First-principles data

Calculations on In4NSb3 (space group Amm2) with HSE06 hybrid DFT yield a computed bandgap of 0.0 eV.
With DFT (PBEsol), we obtain for RbK2I3 (space group #164) (remark: without LO-TO splitting) an ω$_{max}$(Γ) of 127 cm^-1.
Calculations on Fe$_2$Co (space group I4/mmm) (at a pressure of 16 GPa) with PBEsol+DMFT yield a largest local d moment surviving at long times in the paramagnet of 1.867 μB and a highest instantaneous on-site magnetic moment of the d electrons of 2.382 μB.
Calculations on AlGa$_3$P$_4$ (space group P3m1) (sheared by +1.8% between the [0001] and [1$\bar{1}$00] axes) with EV93 yield a computed minimum vertical band gap of 1.893 eV.
Calculations on 3R-AgAlO$_2$ with DFT (PBEsol) (remark: doubtful: it relaxed to a cell whose proportions differ from the given one's by over 8%) yield a bulk modulus B$_0$ of 171 GPa.
With GFN1-xTB (tight binding), we obtain for InGa$_2$AlAs$_4$ (space group R3m) a cell volume per atom of 24 Å³/atom.
With vdW-DF3-opt2, we obtain for NbCu (space group P4/mmm) (at the lattice parameters of NbPt) an electronic density of states near the Fermi level (within about 0.2 eV) of 0.968 states/eV per atom and a mean Fermi velocity ⟨v$_F$⟩ of 4.809 10⁵ m/s.
With HSE06 hybrid DFT, we obtain for Sr$_2$Ag (space group Pnnm) a Debye temperature from elastic constants of 135.6 K.